First-principles data

Formula	System	Functional	Remark	Result
hydroxylated (101) surface of α-cristobalite SiO2, 4.9 OH nm⁻², all single silanols	reaction O-Co(C5H5)* + HCOOH → O-Co(O2CH)* + CpH (co-reactant's ligand exchange; following O-H* + CoCp2 → O-Co(C5H5)* + CpH; the grafted Co is bonded to one O and one OH of the surface), surface cell area 1.63 nm²	transition-state theory on rev-vdW-DF2//r2SCAN+rVV10	r2SCAN+rVV10 missed its lab check on barriers; a lower path may exist; a spin crossing wasn't calculated; its electronic state is in doubt; the products lie above the transition state; the reference surface isn't in its lowest form	log10 of the rate of crossing the barrier in s⁻¹ (from the gas at 1 Torr, per free site, 200 °C) 0.2; log10 of the rate of crossing the barrier in s⁻¹ (from the gas at 1 Torr, per free site, 300 °C) 0.4; log10 of the rate of crossing the barrier in s⁻¹ (from the gas at 1 Torr, per free site, 400 °C) 0.6; log10 of the rate constant of crossing the barrier in s⁻¹ (from the adsorbed state, 100 °C) -0.6; log10 of the rate constant of crossing the barrier in s⁻¹ (from the adsorbed state, 200 °C) 2.4; log10 of the rate constant of crossing the barrier in s⁻¹ (from the adsorbed state, 300 °C) 4.3
C-type Y2O3	N_O, μ_tot(q = +3) = 2 μB, μ_tot(q = +2) = 1 μB	HSE	it has rearranged away from the named sites; one charge is never the lowest (negative U); such barriers missed their lab check, and real ones can be far lower	classical capture barrier from the configuration-coordinate curves (electron capture at charge +3) 2.34 eV; Marcus capture barrier (electron capture at charge +3) 1.90 eV
zinc-blende ZnS	V_Zn–Al_Zn complex, charge state -1	r²SCAN	-	Bader charge of S (one atom 4.0 Å from the defect's centre) -1.17 e; Bader charge of Zn (mean over 3 atoms 4.9 Å from the defect's centre) 0.93 e; Bader charge of Zn (one atom 5.0 Å from the defect's centre) 0.93 e; Bader charge of Zn (one atom 5.6 Å from the defect's centre) 0.93 e
Pca2_1 Hf0.5Zr0.5O2 (100) slab in vacuum (6 cation layers)	polar c axis, Hf/Zr ordered in alternate planes, 1 × 2 lateral cell, clean slab, 2 substitutional Ga at Hf sites with 1 vacant O site per 51 Å² cell, dopants in the middle of the slab	r2SCAN on r2SCAN+rVV10 geometries	not checked against measurements; the doped film is only metastable; its sign can depend on which middle layer the dopants took	change on doping in the vacuum-level step (face with the higher vacuum level before doping minus face with the lower vacuum level before doping) 0.67 eV